crystal & case & theory & remark & result \\
\hline
amorphous In-Ga oxide (In:Ga = 1:5) & In atom (bonded to 4 O; to 5 O without the defect; 2.22 Å from the defect) at an O vacancy holding one H (charge +1; as H on metal; the missing O was bonded to 1 In and 2 Ga; nearest metals Ga at 1.7 Å, In at 2.2 Å, Ga at 2.8 Å, Ga at 3.0 Å and Ga at 3.3 Å) & LAK on r2SCAN geometries & such values missed their lab check, which had only other elements; a learned potential made the glass; includes a lasting rearrangement of the glass & ¹¹⁵In NQCC (C_Q) 137 MHz \\
amorphous mixed oxide of indium, gallium and zinc in the atomic proportions 2:1:3 & In atom (bonded to 5 O; 2.99 Å from the defect) at an O vacancy (charge 0; the missing O was bonded to 2 In and 1 Zn; nearest metals In at 1.7 Å, In at 2.2 Å, Zn at 2.4 Å, In at 3.0 Å and In at 3.1 Å) & r2SCAN & such values missed their lab check, which had only other elements; a learned potential made the glass & ¹¹⁵In NQCC (C_Q) 286 MHz; quadrupole asymmetry parameter η 0.33 \\
amorphous mixed oxide of indium, gallium and zinc in the atomic proportions 1:3:6 & In atom (bonded to 5 O; 3.57 Å from the defect) at an O vacancy holding one H (charge -1; as H on metal; the missing O was bonded to 3 In and 1 Zn; nearest metals In at 2.1 Å, Zn at 2.3 Å, In at 2.4 Å, In at 2.4 Å and In at 3.1 Å) & LAK on r2SCAN geometries & such values missed their lab check, which had only other elements; a learned potential made the glass; it may ionize in a larger cell; metals trap two of the electrons, and in HSE06 such forms are almost never as stable as charge +1 & ¹¹⁵In NQCC (C_Q) -143 MHz \\
indium zinc oxide (amorphous, 2 In per 1 Zn) & In atom (bonded to 6 O; 2.75 Å from the defect) at interstitial H (charge -1; as a hydroxyl; nearest metals Zn at 2.4 Å, In at 2.5 Å, Zn at 2.6 Å, In at 2.8 Å and In at 3.1 Å) & HSE06 on r2SCAN geometries & such values missed their lab check, which had only other elements; a learned potential made the glass; metals trap two of the electrons, and in HSE06 such forms are almost never as stable as charge +1; includes a lasting rearrangement of the glass; the sign means little, as η is near 1 & ¹¹⁵In NQCC (C_Q) -160 MHz \\
indium zinc oxide (amorphous, 1 In per 3 Zn) & In atom (with a share of the trapped electrons; neighbours O at 2.12, 2.15, 2.17 and 2.33 Å; nearest metal In at 2.86 Å; 2.04 Å from the defect) at an O vacancy (charge 0; the missing O was bonded to 3 In and 1 Zn; nearest metals In at 1.8 Å, In at 2.0 Å, Zn at 2.5 Å, In at 2.7 Å and In at 3.5 Å) & r2SCAN & such values missed their lab check, which had only other elements; a learned potential made the glass; it may ionize in a larger cell & ¹¹⁵In NQCC (C_Q) -260 MHz; quadrupole asymmetry parameter η 0.79 \\
amorphous In-Ga-Zn oxide (In:Ga:Zn = 5:1:6) & In atom (bonded to 5 O and 1 H; to 6 O without the defect; 1.81 Å from the defect) at an O vacancy holding one H (charge -1; as H on metal; the missing O was bonded to 2 In and 2 Zn; nearest metals Zn at 2.0 Å, In at 2.0 Å, Zn at 2.2 Å, In at 2.4 Å and Zn at 3.1 Å) & HSE06 on r2SCAN geometries & such values missed their lab check, which had only other elements; a learned potential made the glass; it may ionize in a larger cell; metals trap two of the electrons, and in HSE06 such forms are almost never as stable as charge +1 & ¹¹⁵In NQCC (C_Q) -334 MHz \\
amorphous In-Ga oxide (In:Ga = 2:1) & In atom (bonded to 6 O; to 5 O without the defect; 2.80 Å from the defect) at interstitial H (charge -1; as a hydroxyl; nearest metals Ga at 2.5 Å, In at 2.7 Å, In at 2.8 Å, In at 3.0 Å and In at 3.1 Å) & r2SCAN & such values missed their lab check, which had only other elements; a learned potential made the glass; it may ionize in a larger cell; metals trap two of the electrons, and in HSE06 such forms are almost never as stable as charge +1; includes a lasting rearrangement of the glass & ¹¹⁵In NQCC (C_Q) -199 MHz; quadrupole asymmetry parameter η 0.75 \\
amorphous In2O3 & In atom (bonded to 6 O at 2.06 to 2.31 Å), defect-free, quenched sample 5 & r2SCAN & such values missed their lab check, which had only other elements; a learned potential made the glass & ¹¹⁵In NQCC (C_Q) 141 MHz; quadrupole asymmetry parameter η 0.07 \\
amorphous In-Ga-Zn oxide (In:Ga:Zn = 3:1:1) & In atom (bonded to 6 O at 2.10 to 2.26 Å), defect-free, quenched sample 7 & r2SCAN & such values missed their lab check, which had only other elements; a learned potential made the glass & ¹¹⁵In NQCC (C_Q) 150 MHz; quadrupole asymmetry parameter η 0.29 \\
amorphous In-Zn oxide (In:Zn = 5:1) & In atom (bonded to 5 O and 1 H; to 6 O without the defect; 2.06 Å from the defect) at an O vacancy with one H 3.4 Å away (charge -1; as H on metal; the missing O was bonded to 3 In and 1 Zn; the metals nearest to the vacant site are In at 1.7 Å, In at 2.0 Å, In at 2.4 Å, In at 2.5 Å and Zn at 3.7 Å) & LAK on r2SCAN geometries & such values missed their lab check, which had only other elements; a learned potential made the glass; the structure isn't a minimum in HSE06; it may ionize in a larger cell; metals trap two of the electrons, and in HSE06 such forms are almost never as stable as charge +1; the sign means little, as η is near 1 & ¹¹⁵In NQCC (C_Q) -242 MHz \\
amorphous In-Ga-Zn oxide (In:Ga:Zn = 10:1:1) & In atom (with a share of the trapped electrons; neighbours O at 2.08, 2.09 and 2.24 Å; nearest metal In at 2.92 Å; 1.36 Å from the defect) at an O vacancy (charge 0; the missing O was bonded to 4 In; nearest metals In at 1.4 Å, In at 2.1 Å, In at 2.2 Å, In at 2.5 Å and In at 3.8 Å) & LAK on r2SCAN geometries & such values missed their lab check, which had only other elements; a learned potential made the glass; it may ionize in a larger cell & ¹¹⁵In NQCC (C_Q) 286 MHz; quadrupole asymmetry parameter η 0.54 \\
amorphous mixed oxide of indium, gallium and zinc in the atomic proportions 2:1:2 & In atom (bonded to 5 O; 2.47 Å from the defect) at an O vacancy (charge +2; the missing O was bonded to 2 In, 1 Ga and 1 Zn; nearest metals Ga at 1.6 Å, Zn at 1.9 Å, In at 2.5 Å, In at 2.7 Å and In at 3.3 Å) & LAK on r2SCAN geometries & such values missed their lab check, which had only other elements; a learned potential made the glass; includes a lasting rearrangement of the glass & ¹¹⁵In NQCC (C_Q) 136 MHz \\
amorphous mixed oxide of indium, gallium and zinc in the atomic proportions 2:1:1 & In atom (bonded to 6 O; 3.20 Å from the defect) at interstitial H (charge +1; as a hydroxyl; nearest metals In at 2.5 Å, In at 2.5 Å, Ga at 2.5 Å, Ga at 2.5 Å and In at 2.9 Å) & r2SCAN & such values missed their lab check, which had only other elements; a learned potential made the glass; the sign means little, as η is near 1 & ¹¹⁵In NQCC (C_Q) 197 MHz; quadrupole asymmetry parameter η 0.97 \\
amorphous In-Ga oxide (In:Ga = 1:1) & In atom (neighbours O at 2.05, 2.10, 2.14 and 2.35 Å; H at 1.80 Å; nearest metal Ga at 3.15 Å; 1.8 Å from the defect) at interstitial H (charge -1; as H on metal; nearest metals In at 1.8 Å, In at 2.0 Å, Ga at 3.1 Å, Ga at 3.5 Å and Ga at 3.7 Å) & r2SCAN & such values missed their lab check, which had only other elements; a learned potential made the glass; usually not the lowest form at this charge & ¹¹⁵In NQCC (C_Q) 183 MHz; quadrupole asymmetry parameter η 0.45 \\
amorphous mixed oxide of indium, gallium and zinc in the atomic proportions 4:1:1 & In atom (neighbours O at 2.14, 2.14, 2.15, 2.19 and 2.22 Å; H at 2.06 Å; nearest metal In at 3.19 Å; 2.06 Å from the defect) at an O vacancy holding one H (charge +1; as H on metal; the missing O was bonded to 3 In; nearest metals In at 2.1 Å, In at 2.2 Å, In at 2.2 Å, In at 3.0 Å and In at 3.5 Å) & LAK on r2SCAN geometries & such values missed their lab check, which had only other elements; a learned potential made the glass & ¹¹⁵In NQCC (C_Q) 99 MHz; quadrupole asymmetry parameter η 0.67 \\
amorphous mixed oxide of indium, gallium and zinc in the atomic proportions 5:1:3 & In atom (bonded to 6 O at 2.14 to 2.46 Å), defect-free quenched configuration #5 & HSE06 on r2SCAN geometries & such values missed their lab check, which had only other elements; a learned potential made the glass & ¹¹⁵In NQCC (C_Q) 151 MHz \\
indium gallium oxide (amorphous, 1 In per 2 Ga) & In atom (bonded to 5 O; 3.08 Å from the defect) at an O vacancy holding two H (charge 0; as two H on metals; the missing O was bonded to 2 In and 1 Ga; nearest metals Ga at 1.9 Å, Ga at 2.7 Å, In at 2.9 Å, Ga at 3.2 Å and In at 3.3 Å) & LAK on r2SCAN geometries & such values missed their lab check, which had only other elements; a learned potential made the glass & ¹¹⁵In NQCC (C_Q) 193 MHz \\
InGaZnO4 (amorphous, low density, 5.24 g/cm³) & In atom (bonded to 5 O; 3.12 Å from the defect) at an O vacancy with one H 2.8 Å away (charge -1; as H on metal; the missing O was bonded to 2 Ga and 2 Zn; the metals nearest to the vacant site are Ga at 1.5 Å, Ga at 1.6 Å, Zn at 2.5 Å, Zn at 2.8 Å and Ga at 3.6 Å) & LAK on r2SCAN geometries & such values missed their lab check, which had only other elements; a learned potential made the glass; metals trap two of the electrons, and in HSE06 such forms are almost never as stable as charge +1 & ¹¹⁵In NQCC (C_Q) -203 MHz \\
indium zinc oxide (amorphous, 1 In per 1 Zn) & In atom (bonded to 5 O at 2.06 to 2.19 Å), defect-free quenched configuration #7 & r2SCAN & such values missed their lab check, which had only other elements; a learned potential made the glass; the sign means little, as η is near 1 & ¹¹⁵In NQCC (C_Q) -77 MHz; quadrupole asymmetry parameter η 0.99 \\
amorphous mixed oxide of indium, gallium and zinc in the atomic proportions 1:3:2 & In atom (bonded to 5 O; to 6 O without the defect; 3.82 Å from the defect) at an O vacancy holding two H (charge 0; as two H on metals; the missing O was bonded to 1 Ga and 3 Zn; nearest metals Zn at 1.7 Å, Zn at 2.0 Å, Ga at 2.3 Å, Zn at 2.9 Å and Ga at 3.2 Å) & r2SCAN & such values missed their lab check, which had only other elements; a learned potential made the glass & ¹¹⁵In NQCC (C_Q) 222 MHz; quadrupole asymmetry parameter η 0.76 \\
amorphous In-Ga-Zn oxide (In:Ga:Zn = 2:3:1) & In atom (bonded to 6 O and 1 H; to 6 O without the defect; 1.97 Å from the defect) at interstitial H (charge -1; as H on metal; nearest metals In at 1.9 Å, In at 2.0 Å, Ga at 3.0 Å, Ga at 3.2 Å and In at 3.4 Å) & LAK on r2SCAN geometries & such values missed their lab check, which had only other elements; a learned potential made the glass; the structure isn't a minimum in HSE06; usually not the lowest form at this charge & ¹¹⁵In NQCC (C_Q) -287 MHz \\
amorphous mixed oxide of indium, gallium and zinc in the atomic proportions 3:1:2 & In atom (bonded to 6 O; 3.81 Å from the defect) at an O vacancy (charge +2; the missing O was bonded to 2 In, 1 Ga and 1 Zn; nearest metals In at 2.0 Å, Ga at 2.1 Å, In at 2.6 Å, Zn at 2.8 Å and Zn at 3.2 Å) & HSE06 on r2SCAN geometries & such values missed their lab check, which had only other elements; a learned potential made the glass; includes a lasting rearrangement of the glass; the sign means little, as η is near 1 & ¹¹⁵In NQCC (C_Q) 166 MHz \\
indium zinc oxide (amorphous, 1 In per 2 Zn) & In atom (bonded to 6 O; 3.61 Å from the defect) at an O vacancy (charge +2; the missing O was bonded to 1 In and 3 Zn; nearest metals Zn at 1.6 Å, Zn at 2.2 Å, Zn at 2.2 Å, In at 3.2 Å and In at 3.3 Å) & HSE06 on r2SCAN geometries & such values missed their lab check, which had only other elements; a learned potential made the glass; includes a lasting rearrangement of the glass & ¹¹⁵In NQCC (C_Q) -125 MHz \\
amorphous mixed oxide of indium, gallium and zinc in the atomic proportions 3:2:1 & In atom (bonded to 6 O; 3.78 Å from the defect) at an O vacancy holding one H (charge -1; as H on metal; the missing O was bonded to 1 In, 1 Ga and 1 Zn; nearest metals In at 1.7 Å, Ga at 1.8 Å, Ga at 2.7 Å, Ga at 3.1 Å and In at 3.7 Å) & HSE06 on r2SCAN geometries & such values missed their lab check, which had only other elements; a learned potential made the glass; metals trap two of the electrons, and in HSE06 such forms are almost never as stable as charge +1; includes a lasting rearrangement of the glass & ¹¹⁵In NQCC (C_Q) -193 MHz \\